First-principles data

crystal & symmetry & functional & result \\
\hline
Ti2RhN & R-3m & DFT (r2SCAN) & width of hyperbolic range 0.00 eV; mean interband ε2 from 800 to 2500 nm 51 \\
Nb5Al4 & P63/mcm & DFT (r2SCAN) & bulk modulus 158 GPa \\